First-principles data

solution-phase reaction CH3C(O)OOH + GeF3(SnH3) → CH3COOH + GeF3(OSnH3) (solvent: water), 1 M in pure H2O, no dissociation, no explicit solvent waters; LC-ωPBE-D3(BJ)/SMD//B3LYP-D4 (remark: checked against only a few measurements); free-energy change ΔG from reactants to products at 25 °C: -329.4 kJ/mol
TaN (100) (Fm-3m, cubic), 15.4 Å slab, cut between atomic planes 2.20 Å apart, with Ta and N outermost on both sides, reconstructed in a cell of 4.40 × 4.40 Å, for the outermost N atom; DFT-r2SCAN (remark: in r2SCAN the structure is unstable, or nearly so, even before it's strained; may depend on the slab's thickness; r2SCAN probably overstates the clean faces' magnetism); net Bader charge: -1.76 e; shortest nitrogen-tantalum distance: 2.222 Å
gas-phase dissociative ionization e⁻ + La(tBu)Cl2 → La(tBu)Cl⁺ (rearranged) + Cl + 2 e⁻; PBE0-D3(BJ)//ωB97X-D3(BJ) (remark: not checked against measurements); reaction threshold energy from thermochemistry at 0 K: 10.37 eV
reaction NiI(NH2)(g) + e⁻ → NiI⁺(g) + NH2⁻(g) + e⁻; ωB97M-V//ωB97X-D3(BJ) (remark: not checked against measurements; a ground state's spin is unsure); reaction threshold energy from thermochemistry at 0 K: 10.71 eV
the reactant complex of the gas-phase oxidative addition Ru(PhEt) + CH3OH → RuH(CH3O)(PhEt), triplet; PhEt: ethylbenzene; r2SCAN-D4//ωB97X-D3(BJ) (ωB97X-V for some structures) (remark: not checked against measurements); enthalpy change from the free reactants at 298 K: -71.4 kJ/mol
neutral S atom interacting with a neutral Sb atom in vacuum, most stable electronic state found, E = 0 for the dissociated atoms; scalar-relativistic MP2 (remark: not checked against measurements); interaction energy at a separation of 1.5 Å: 15.05 eV; interaction energy at a separation of 1.6 Å: 8.034 eV; interaction energy at a separation of 1.8 Å: 0.318 eV; interaction energy at a separation of 2 Å: -2.615 eV; interaction energy at a separation of 2.2 Å: -3.278 eV
a free-standing (101) film of 5 cation layers cut from polar orthorhombic (Pca21) Hf0.5Zr0.5O2, polar axis c, Hf and Zr in alternate planes, bare; HSE06 on r2SCAN+rVV10 geometries (remark: not checked against measurements; includes the effect of the field from its faces' net charge; it may have no barrier to the lower form; only metastable); slab energy in excess of the bulk crystal divided by the total area of both surfaces: 1.720 J/m²; energy difference E − E_m (m: bulk monoclinic P21/c phase): 856.7 meV per cation
the gas-phase dissociative electron attachment e⁻ + InMe(tBu) → InMe⁻ + tBu; ωB97M-V//ωB97X-D3(BJ) (remark: not checked against measurements); reaction threshold energy from thermochemistry at 0 K: 0.54 eV